According to r²SCAN, the (110) surface plane of calcium mercury silicide (CaHgSi) (space group F-43m) has a surface energy σ of 0.52 J/m^2. According to r²SCAN, the (211) surface plane of radium hafnium titanium oxide (Ra2HfTiO6) (space group Fm-3m) has a surface energy σ of 1.05 J/m^2. At the r²SCAN level, Ga4Ge3O12 (001) (space group C2/m) shows a surface energy σ of 1.01 J/m^2. According to r²SCAN, the (023) surface plane of Hf2TiIr3Zn3 intermetallic (space group Cmcm) has a surface energy σ of 1.87 J/m^2. According to r²SCAN, TcOsGa2AlGe (11-1) (space group C2) (remark: may be polar) has a surface energy σ of 1.75 J/m^2. At the r2SCAN+rVV10 level, the (131) surface plane of cesium praseodymium cobalt sulfide (CsPrCoS3) (space group Cmcm) (remark: perhaps lowered by a distortion) shows a surface energy σ of 0.58 J/m^2. At the r²SCAN level, the (01-13) surface plane of cobalt aluminum oxide (Co4Al2O9) (space group P-3c1) (no spin) (remark: may be polar) shows a surface energy σ of 2.29 J/m^2. At the r²SCAN level, the (031) surface plane of Hf3CoIr2Bi3 intermetallic (space group Imm2) (no spin) (remark: may be polar) shows a surface energy σ of 1.62 J/m^2. At the r2SCAN+rVV10 level, the (001) surface plane of cesium indium antimonide (CsInSb4) (space group C2) (remark: may be polar) shows a surface energy σ of 0.45 J/m^2. At the r2SCAN+rVV10 level, Zn2Sn2Sb3As (001) (space group C2) (remark: may be polar) shows a surface energy σ of 0.71 J/m^2. According to r2SCAN+U, the (100) surface plane of copper tantalum oxide (Cu3Ta7O19) (space group P-1) has a surface energy σ of 1.34 J/m^2. At the r²SCAN level, the (11-22) surface of Ni4SiB (space group P-6) (no spin) shows a surface energy σ of 2.06 J/m^2. According to r²SCAN, the (031) surface plane of LiGa2 intermetallic (space group Imma) (remark: perhaps lowered by a distortion) has a surface energy σ of 0.61 J/m^2. According to r²SCAN, the (10-14) surface plane of barium iridium oxide (Ba3Ir2O9) (space group R-3c) has a surface energy σ of 0.67 J/m^2. At the r2SCAN+rVV10 level, Cu2ZnGaSi2P3S3 (01-11) (space group P31) shows a surface energy σ of 1.10 J/m^2. At the r2SCAN+U level, spinel nickel orthogermanate (310) shows a surface energy σ of 1.85 J/m^2. At the r²SCAN level, lutetium orthoaluminate perovskite (001) shows a surface energy σ of 1.88 J/m^2. According to r²SCAN, the (021) surface plane of TaNb6Al intermetallic (space group Pmm2) has a surface energy σ of 2.46 J/m^2. At the r²SCAN level, the (001) surface plane of barium scandium iridium oxide (Ba3Sc2IrO9) (space group Immm) shows a surface energy σ of 1.13 J/m^2. At the r²SCAN level, the (116) surface plane of Ta7Mo2Ga3 intermetallic (space group P42/mmc) shows a surface energy σ of 2.33 J/m^2. According to r2SCAN+rVV10, the (101) surface of K2CdGeSe4 (space group Pca21) has a surface energy σ of 0.39 J/m^2. According to r2SCAN+rVV10, the (20-1) surface plane of Cs3AlBi2 intermetallic (space group C2/m) has a surface energy σ of 0.18 J/m^2. According to r²SCAN, ScZrNi4B4C2 (111) (space group P4/mmm) (no spin) has a surface energy σ of 1.98 J/m^2. At the r²SCAN level, 2H-AuAlO2 (20-21) (space group P63/mmc) (remark: may be polar) shows a surface energy σ of 1.22 J/m^2.